Computed values

Ni3Sb2As2 [P21/c], Ag substituting for Ni (8-fold site), 1 in 12; r2SCAN; a-axis length: 6.163 Å; b-axis lattice constant: 6.441 Å; cell parameter along the c axis: 6.428 Å; avg. dopant–NN distance (8 neighbors): 2.711 Å; per-atom volume change ΔV/V0: 2.565 %
Au₂Ga₂MgSr [C2/m]; r2SCAN; a-axis length: 7.718 Å; b-axis lattice constant: 4.461 Å; cell parameter along the c axis: 7.455 Å; density ρ: 8.350 g cm⁻³; average nearest-neighbor distance: 2.772 Å; average distance between Au and its 3 nearest neighbours: 2.575 Å
chromium(IV) oxide [Pnma]; r2SCAN; a-axis length: 9.203 Å; b-axis lattice constant: 2.915 Å; cell parameter along the c axis: 4.656 Å
MnRh₆Ti₅ [P2/m]; r2SCAN; a-axis length: 4.457 Å; b-axis lattice constant: 5.925 Å; cell parameter along the c axis: 6.802 Å
Bi₂O₂Sr₅ [P4/mmm]; r2SCAN; a-axis length: 5.094 Å; cell parameter along the c axis: 10.08 Å; density ρ: 5.640 g cm⁻³; average nearest-neighbor distance: 2.729 Å; average distance between Sr and its 2 nearest neighbours: 2.546 Å
CN₄Nb₈ [P4/mmm]; r2SCAN; a-axis length: 4.360 Å; cell parameter along the c axis: 8.791 Å
Al7P2AsSb4 [R3m], Si substituting for Sb (site 1 of 4), 1 in 16; r2SCAN; a-axis length: 4.152 Å; cell parameter along the c axis: 71.84 Å; avg. dopant–NN distance (4 neighbors): 2.431 Å; per-atom volume change ΔV/V0: -1.065 %
BCaRu [P4/nmm]; r2SCAN; a-axis length: 3.988 Å; cell parameter along the c axis: 8.058 Å